Formula  Method  Remark  Result
interstitial atom of H sitting inside the free-standing GaSe monolayer  hybrid DFT (HSE06)  -  most stable charge state for E_F at midgap 1 e; highest thermodynamically stable charge state 1 e; most negative stable charge state -1 e
Fe_Pt defect in a free-standing 1T-PtS₂ monolayer  hybrid DFT (HSE06)  a charge is only barely stable  most stable charge state for E_F at midgap 0.00 e; highest thermodynamically stable charge state 1 e; most negative stable charge state -1 e
(Te_Se–V_Se) pair, both in one Se plane, in free-standing trigonal-prismatic (2H) monolayer WSe₂  r2SCAN+rVV10  -  most stable charge state for E_F at midgap 0.00 e
nearest-neighbor O_Te–O_Te pair on opposite sides of a free-standing 2H-MoTe₂ monolayer  rev-vdW-DF2  -  most stable charge state for E_F at midgap 0.00 e
Y adatom defect on a suspended 1T-PtSe₂ monolayer  dielectric-dependent range-separated hybrid r2SCAN  a charge is only barely stable  most stable charge state for E_F at midgap 0.00 e; highest thermodynamically stable charge state 2 e; most negative stable charge state -1 e
Ga on B's site beside an adatom of H in free-standing monolayer h-BN  hybrid DFT (HSE06)  -  most stable charge state for E_F at midgap -1 e; highest thermodynamically stable charge state 1 e; most negative stable charge state -1 e
interstitial Cl inside the layer in free-standing monolayer ZrNCl (β)  hybrid DFT (HSE06)  a further charge may be stable; its charges may be different centres; a charge is only barely stable  most stable charge state for E_F at midgap 1 e; highest thermodynamically stable charge state 2 e; most negative stable charge state -1 e
Ru interstitial impurity inside a free-standing trigonal-prismatic (2H) WS₂ monolayer  rev-vdW-DF2  its charges may be different centres  most stable charge state for E_F at midgap 0.00 e